Task: estimate the DFT-PBE result for a silicon-for-gallium substitution in GaBP2 (No. 160) (biaxial ε∥ = +1% in (0001) ({111} in cubic indices), 1/7 substitution) (remark: doubtful).
Answer: substitution energy 0.68 eV

Q: What does DFT-PBE give for a gold-for-zinc substitution in Mg2ZnS3 (No. 71) (1 out of 5)?
A: The substitution energy is 1.95 eV.

Q: What does DFT-PBEsol give for P substituting for O (next to 4 Mg and 2 Zn) in Mg5ZnO6 (C2/m) (1 in 12)?
A: The substitution energy is 7.68 eV.

Q: What does DFT-PBEsol give for a tantalum-for-zirconium substitution (site 2 of 3) in HfZr3CN3 (No. 160) (1 out of 12) (remark: doubtful: it includes the strain energy of another functional's geometry)?
A: The substitution energy is 1.03 eV.

Q: What does DFT-PBE give for an arsenic-for-tellurium substitution in PbSnSTe (No. 160) (1 out of 7) (remark: doubtful)?
A: The substitution energy is 0.73 eV.

Q: What does AM05 give for an iodine-for-tellurium substitution in rock-salt LaTe (1 out of 16) (remark: doubtful: it includes the strain energy of another functional's geometry)?
A: The substitution energy is 0.71 eV.

Task: estimate the DFT-PBE result for a cobalt-for-nickel substitution in pyrite-type NiS2 (1 out of 8) (remark: doubtful: it includes the strain energy of another functional's geometry).
Answer: substitution energy -0.16 eV

Q: What does PET-MAD-S 1.6 (machine-learned potential) give for an indium-for-tin substitution in PbSnSSe (No. 160) (1 out of 7)?
A: The substitution energy is -0.18 eV.